| crystal | case | method | remark | energy change from the stoichiometric interface (relative to H2 at 0 K, uncorrected) [eV per H added] |
|---|---|---|---|---|
| a shorted capacitor of wurtzite Al0.67Sc0.33N (0001) between Ti-ended TiN(111) electrodes | 8 cation planes thick, ordered alloy with zigzag chains of the rarer cation, rock-salt TiN strained to fit the film, abrupt single-domain model, with 1/3 H added for each outermost cation at its top interface, polarized toward the top interface | LDA on r²SCAN+rVV10 geometries | not checked against measurements; the electrode is strained by up to 5.6%; includes any change in the interface's reconstruction | -1.26 |
| a shorted capacitor of polar (Pca21) HfO2 (111) between Ru(0001) electrodes | 6 cation planes thick, hcp Ru strained to fit the film, abrupt single-domain model, polarization counted from cubic fluorite, with 1/2 H added for each outermost cation at its top interface, polarized away from the top interface | RPBE on r²SCAN+rVV10 geometries | not checked against measurements; includes any change in the interface's reconstruction | -0.14 |